formula, system, functional, remark, initial-state O 1s binding-energy shift (relative to its element's mean in the defect-free film) [eV], initial-state O 1s binding-energy shift (relative to the same atom without the defect) [eV]
amorphous InGaZnO4 with a low mass density of 4.75 g cm⁻³, "O atom (bonded to 2 In and 1 Zn; 3.29 Å from the defect) at an O vacancy holding two H (charge 0; as two H on metals; the missing O was bonded to 2 In, 1 Ga and 1 Zn; nearest metals Zn at 2.0 Å, Ga at 2.4 Å, In at 2.5 Å, In at 2.5 Å and Ga at 3.3 Å)", DFT-r2SCAN, not checked against measurements; a learned potential made the glass; with the core hole its sign may differ, -0.31, 0.07